Computed values

We ran WC on Sc2S (P-3m1) (+3.6% uniaxial strain along [1-100], other dimensions held) and found that its N(E) within ~0.2 eV of EF is 1.102 states/eV per atom, its average electron speed at the Fermi level is 2.140 10⁵ m/s, its strain energy is 12.08 meV per atom and its tension-positive uniaxial stress is 4.901 GPa.

When MnIn (Pm-3m, cubic) is calculated with DFT-HSE06 (remark: not the ground state), the volume is 21 Å3/atom.

We ran PBEsol+DMFT on NiAg2In4 (R-3m) and found that its largest persistent d-electron local moment in the paramagnet is 0.042 μB, its largest unscreened (instantaneous) d-shell local moment is 0.958 μB and its effective mass enhancement is 1.076.

We ran DFT-r2SCAN on K2S2O5 (P21/m) and found that its static dielectric constant κ is 6.

We ran DFT-r2SCAN on B3PAsSb (P3m1, trigonal) (-0.75% biaxial strain in the (0001) plane) and found that its minimum optical phonon frequency ω_min at the Γ point (imaginary modes negative) is 107.7 cm^-1, its average lattice thermal conductivity at 300 K is 199.8 W/m-K, its phonon thermal conductivity κph in the plane normal to c at 300 K is 245.1 W/m-K, its lattice thermal conductivity in the c direction at 300 K is 109.4 W/m-K and its directionally averaged lattice thermal conductivity at 300 K without isotope scattering is 235.5 W/m-K.

When Ti2CuGe (P4/mmm, tetragonal) (-1% biaxial strain in the (001) plane) is calculated with optPBE-vdW (remark: without LO-TO splitting), the highest optical phonon frequency at Γ is 309 cm^-1.

When Sc2AuAl (P4/mmm, tetragonal) is calculated with DFT-r2SCAN (remark: doubtful), the minimum optical phonon frequency ω_min at the Γ point (imaginary modes negative) is 98.97 cm^-1.

We ran PET-OMat-S (machine-learned potential) on ZnZr3 (P-6m2) (remark: without LO-TO splitting) and found that its highest optical phonon frequency at Γ is 170 cm^-1.

We ran DFT-PBEsol on palmierite-type Sr3V2O8 (+3% biaxial strain in the (10-10) plane, other dimensions held) and found that its strain energy is 16.26 meV per atom and its average of the two in-plane principal stresses (tension taken as positive) is 5.710 GPa.

When Nb6TaZn (I4/mmm) is calculated with DFT-PBEsol, the minimum optical phonon frequency ω_min at the Γ point (imaginary modes negative) is 81.83 cm^-1.

When NbRh2Hg (I4/mmm, tetragonal) (+1% biaxial strain in the (001) plane) is calculated with SevenNet-l3i5 (machine-learned potential) (remark: doubtful: it relaxed to a cell whose proportions differ from the given one's by over 8%), the volume is 17 Å3/atom.

When NO2 (P-1) (at 8 GPa) is calculated with DFT (LDA), the minimum optical phonon frequency ω_min at the Γ point (imaginary modes negative) is 154.4 cm^-1.

We ran DFT-r2SCAN on MoRuIrO6 (P3m1) (+1% biaxial strain in the (0001) plane) and found that its N(E) within ~0.2 eV of EF is 0.245 states/eV per atom, its near-EF spin polarization is 12.34 %, its largest on-site spin moment is 1.363 μB, its strain energy is 3.295 meV per atom and its average of the two in-plane principal stresses (tension taken as positive) is 5.388 GPa.

When TaNbAs4 (Cm, monoclinic) (-1.5% uniaxial strain along [001]) is calculated with DFT-PBEsol (remark: without LO-TO splitting), the highest optical phonon frequency at Γ is 295 cm^-1.

We ran DFT-r2SCAN on Ti3AuRh2 (P4/mmm, tetragonal) and found that its ρ is 9.738 g cm⁻³, its mean NN distance is 2.706 Å, its unit cell dimension a is 2.954 Å, its lattice parameter c is 10.68 Å and its average Au-site bond length (12 nearest neighbors) is 2.895 Å.

When anatase HfO2 (I41/amd) (at 6 GPa) is calculated with DFT-r2SCAN (remark: without LO-TO splitting), the highest optical phonon frequency at Γ is 696 cm^-1. Experimentally, HfO2 (monoclinic, P21/c) at ambient pressure has a highest zone-centre phonon of 774 cm⁻¹ (highest Raman-active mode, Raman spectroscopy).

We ran rev-vdW-DF2 on In3Ga4P4As3 (R3m, rhombohedral) (remark: doubtful: it includes the strain energy of another functional's geometry) and found that its heat of formation is -0.2 eV atom⁻¹.

We ran evGW0@r2SCAN on chalcopyrite LiInSe2 and found that its computed VBM–CBM gap is 3.1 eV. In experiments on LiInSe2 (Pna21), the band gap is 2.83 eV (298 K).

We ran optB88-vdW on ZnWSe4 (C2/c, monoclinic) (at 1.5 GPa) and found that its N(E) within ~0.4 eV of EF is 0.322 states/eV per atom.

We ran DFT-r2SCAN on CuHf2As3 (P-4m2, tetragonal) and found that its N(E) within ~0.2 eV of EF is 0.335 states/eV per atom.

When A15 V3Ir (Pm-3n, cubic) (+2.4% biaxial strain in the (111) plane) is calculated with DFT-r2SCAN, the minimum optical phonon frequency ω_min at the Γ point (imaginary modes negative) is 131.5 cm^-1.

We ran DFT-HSE06 on Cd4SeTe3 (Pm, monoclinic) (-0.5% biaxial strain in the (001) plane) and found that its volume is 34 Å3/atom.

When RhNiSb (P4/nmm, tetragonal) is calculated with DFT-r2SCAN, the room-temperature resistivity is 13 μΩ-cm.

We ran RPA@r2SCAN on Zr2WIn (P4/mmm, tetragonal) (remark: doubtful: it includes the strain energy of another functional's geometry) and found that its heat of formation is -0.1 eV atom⁻¹.

When La2Ir2Ni (Immm) (+4.5% biaxial strain in the (001) plane) is calculated with r2SCAN+rVV10, the computed VBM–CBM gap is 0.0 eV.

We ran DFT-r2SCAN on Sc6Ga2O (Fm-3m, cubic) (on the lattice of Sc6Al2O) and found that its e-ph coupling constant is 0.629 and its electron mean free path at 300 K is 2.107 nm.

When FeB-type MnB is calculated with DFT-r2SCAN, the computed VBM–CBM gap is 0.0 eV. Measurements on it find a band gap of 0 eV (a metal, no gap).

We ran DFT-r2SCAN on RuRhAu2 (I-4m2, tetragonal) (remark: without LO-TO splitting) and found that its highest optical phonon frequency at Γ is 194 cm^-1.

When FeTaF6 (Fm-3m) (+2% uniaxial strain along [001], other dimensions held) is calculated with TM, the N(E) within ~0.2 eV of EF is 0.585 states/eV per atom, the near-EF spin polarization is -100 % and the largest on-site spin moment is 3.435 μB.

We ran PET-OMat-S (machine-learned potential) on NbSi5C6 (P3m1, trigonal) and found that its K0 is 200 GPa.

We ran DFT-PBEsol on InSb (I4_1/amd, tetragonal) and found that its N(E) within ~0.2 eV of EF is 0.514 states/eV per atom, its orientationally averaged unscreened plasma frequency is 9.204 eV, its ħω_p,ab is 9.228 eV, its ħω_p,c is 9.158 eV, its direction-averaged ρλ is 7.695 10⁻¹⁶ Ω m² and its resistivity–mean free path product in the basal plane is 7.639 10⁻¹⁶ Ω m².

We ran DFT-r2SCAN on NbMo2 (Cmme) and found that its unit cell dimension a is 3.188 Å, its b-axis lattice constant is 4.541 Å, its lattice parameter c is 13.56 Å, its ρ is 9.640 g cm⁻³ and its mean NN distance is 2.724 Å.